LAK on r2SCAN geometries predicts that AlP (space group F-43m) doped with 3.8×10²⁰ cm⁻³ Ge occupying 1.56% of the P sublattice (neutral dopants in a periodic supercell, lattice constants fixed at the undoped r2SCAN values, 3m site symmetry, without SOC) (remark: not checked against measurements; another form is close in energy, and other methods may prefer it; the valence band edge is ill-defined) has a calculated mean energy of the second-lowest minority-spin Ge p level in the gap (above the valence band edge) of 0.92 eV, a calculated bottom of the second-lowest minority-spin Ge p level in the gap (above the valence band edge) of 0.82 eV, a calculated top of the second-lowest minority-spin Ge p level in the gap (above the valence band edge) of 1.06 eV, a filling of the second-lowest minority-spin Ge p level in the gap of 0.0 % and a share on Ge of the second-lowest minority-spin Ge p level in the gap of 38 %.
r²SCAN gives Mn replacing Si in sinoite (Si2N2O) (total magnetization (μB): 3 for q = 0, 4 for q = -1) a mass-weighted displacement ΔQ between the charge states (0/-1) of 1.47 amu^½ Å and a largest displacement of an atom between the charge states (0/-1) of 0.14 Å.
HSE gives Al on Hf's site next to interstitial Cu in monoclinic HfO2 in P21/c (charge +3, spin 1/2, about C1 symmetry, nucleus: O with 3 Hf at 2.05 to 2.14 Å, 2.53 Å from the atom with the most spin) an isotropic ¹⁷O hyperfine coupling a of -19.6 MHz, an axial ¹⁷O hyperfine coupling b (A∥ = a + 2b) of -20.3 MHz, a quadrupole coupling eQVzz/h of ¹⁷O of -1.20 MHz, a field-gradient asymmetry η of 0.64, a net spin on the atom (in its Voronoi cell) of 0.119 electrons and a net s spin on the atom (in its PAW sphere) of 0.003 electrons.
RPBE ΔSCF on r2SCAN+rVV10 geometries gives an N atom (in C8H20N2Si; bonded to 2 C and Si, and to Mo of the surface) of reacted SiH2(NEt2)2 (split into C8H21N2Si (on Mo) and H (on Mo)) on clean Mo(110) (surface concentration Γ = 0.65 nm⁻²) (remark: not checked against measurements; other products may be lower) a core-level N 1s binding-energy shift (relative to N bonded to 2 C and Si in gaseous SiH2(NEt2)2, after adding the adsorbate-free surface's work function) of -0.26 eV.
TASK on r2SCAN+rVV10 geometries gives a short-circuited IrO2(100)/Hf0.5Zr0.5O2(001)/IrO2(100) capacitor with a polar Pca2_1 film and O-terminated electrodes (8 cation planes thick, ordered alloy, rutile IrO2 strained to fit the film, abrupt single-domain model, polarization counted from cubic fluorite, with 1/2 N added for each outermost cation at its top interface, polarized away from the top interface) (remark: not checked against measurements; an electrode reconstructed; the reference film became distorted at an interface) a shift of the top interface's electron barrier from the stoichiometric interface's of -0.69 eV.
r²SCAN gives interstitial O near the interface of HfO2/SiO2 on Si(110) (0.0 Å into the amorphous SiO2 from interface 1, the upper (110) face of Si against SiO2, bonded to 2 Si at charge +2, bonded to 2 Si at charge 0, Fermi level at the VBM of Si, against O2 molecules) (remark: one site in one model; not checked against measurements) a formation energy (charge 0) of -4.22 eV.
harmonic transition-state theory on optB88-vdW//rev-vdW-DF2 predicts that the reaction Ni(CO)4* → Ni(CO)3* + CO* on Ni-terminated δ-Ni2Si(100) (axes b < a < c) precovered with 4.8 I per nm² (slab cell with a surface area of 1.05 nm²) (remark: the same calculation in rev-vdW-DF2 missed its lab check on clean surfaces' barriers; the layer rearranges into a higher form than its reference, and a lower one may exist; it may split as it lands; the saddle has no imaginary mode on a rigid slab; may be too fast, as any rise to the separated fragments isn't counted) has a log10 of the forward rate constant in s⁻¹ (200 °C) of 12.2, a log10 of the forward rate constant in s⁻¹ (300 °C) of 12.3 and a log10 of the forward rate constant in s⁻¹ (400 °C) of 12.3.
RPBE predicts that TiSi2 in No. 63 (C49 (a < c < b), tension along [001] with the remaining stresses relaxed) (remark: not checked against measurements; in r2SCAN an instability sets in before the peak) has an engineering tensile strain at the peak stress of 20 %.